First-principles data

When (Ca, Ti)-codoped w-Al₀.₆₇Sc₀.₃₃N with Ca on 8.33% and Ti on 8.33% of cation sites (unstressed single-domain crystal, disorder represented by a single Al₂₄Sc₁₆Ti₄Ca₄N₄₈ quasirandom cell) is calculated with r²SCAN+rVV10 (remark: not checked against measurements), the stress-form piezoelectric constant (e31) is -0.67 C/m², the stress-form piezoelectric constant (e15) is -0.20 C/m² and the piezoelectric modulus e31,f of a laterally clamped film is -3.05 C/m².

When cation–anion codoped Pca2₁ ZrO₂ (V on 3.12% of cation sites, N on 1.56% of anion sites) (σ = 0, Zr₃₁VO₆₃N SQS (one configuration), monodomain, direction 1 = longest axis, direction 3 = +P defined from the fluorite structure) is calculated with PBEsol (remark: not checked against measurements), the stress-form piezoelectric constant (e31) is -2.00 C/m², the stress-form piezoelectric constant (e32) is -2.05 C/m², the stress-form piezoelectric constant (e15) is -0.36 C/m² and the stress-form piezoelectric constant (e24) is 0.75 C/m².